First-principles data

r2SCAN+rVV10 on rev-vdW-DF2 geometries predicts that an ordered monolayer of the carboxylic acid C12H24O3 (R-COOH → RCOO* + ½ H2, R = 11-hydroxyundecyl) on clean aluminum (111) surface (4.15 molecules/nm², 2 per cell) (remark: not checked against measurements) has a bare-substrate work function of 4.15 eV.